First-principles data

r2SCAN+rVV10 run on bare α-Al2O3(0001), surface O atom (bonded to 5 Al; 2.1 Å below the adsorbate-free surface's top heavy atom) beside the adsorbed product of the step Hf(NEtMe)4 → Hf(NEtMe)3* + NEtMe*, coverage 0.73 per nm² (remark: the product may have lower forms) finished: shortest O–Al bond = 1.88 angstrom, distance from O to its farthest bonded Al neighbor = 2.23 angstrom